## clean, dimerized Si0.5Ge0.5(100) with p(2x2) dimer buckling, surface Si atom (bonded to 2 Si and Ge, and to N of the adsorbate; 0.6 Å below the adsorbate-free surface's top heavy atom) beside reacted SiMe2(NMe2)2 (split into C4H12NSi (on Ge and Si) and C2H6N (on Si)), coverage 0.82 × 10¹⁴ cm⁻²
PBEsol ΔSCF on r2SCAN+rVV10 geometries results
remark: its lab check passed, but had no case like this; one random arrangement of the alloy; other products may be lower
Si 2p3/2 core-electron binding energy (CEBE) from the adsorbate-free substrate's vacuum level on a scale anchored to one measured line: 104.78 eV
ΔE_B(Si 2p3/2) relative to the substrate line: 0.49 eV